DFT results

## K$_2$NiWO$_2$(PO$_4$)$_2$ in P4$_1$2$_1$2
r2SCAN+U results
effective mass of conduction electrons within the a–b plane: 8.5 mₑ
electron effective mass along c: 6.4 mₑ

## C$_3$H$_8$MgN$_2$O$_6$ in P2$_1$2$_1$2$_1$
r2SCAN+rVV10 results
effective mass of electrons along the crystallographic a axis: 2.3 mₑ
electron effective mass along [010]: 16 mₑ

## NaCu$_2$AsSe$_4$ in I$\bar{4}$2m
r²SCAN results
effective mass of conduction electrons within the a–b plane: 0.18 mₑ
electron effective mass along c: 0.12 mₑ

## CsNaAg$_2$I$_4$ in I222
r2SCAN+rVV10 results
effective mass of electrons along the crystallographic a axis: 0.52 mₑ
electron effective mass along [010]: 0.64 mₑ
electron effective mass along c: 0.92 mₑ

## Rb3(B12H12)I in R-3m
r²SCAN results
effective mass of conduction electrons within the a–b plane: 0.40 mₑ
electron effective mass along c: 0.51 mₑ

## NiSn$_2$F$_6$ in P$\bar{3}$
r2SCAN+U+rVV10 results
effective mass of conduction electrons within the a–b plane: 3.9 mₑ
electron effective mass along c: 8.0 mₑ

## C$_{44}$H$_{30}$N$_4$ in P$\bar{1}$
r2SCAN+rVV10 results
electron effective mass along a direction 10° from [100]: 2.7 mₑ
effective electron mass at 8° to the ab-plane normal: 5.4 mₑ
conduction-band effective mass at 6° to the b direction: 14 mₑ

## cyanochroite (K$_2$Cu(SO$_4$)$_2$·6H$_2$O)
r²SCAN results
effective mass of electrons along the crystallographic a axis: 45 mₑ